Crystal; Space group; System; Method; Computed lowest direct bandgap [eV]
rhombohedral NaO₆Pb₂Sc; R3; +1% (101̄0) biaxial strain, out-of-plane dimension fixed; HSE12s; 1.973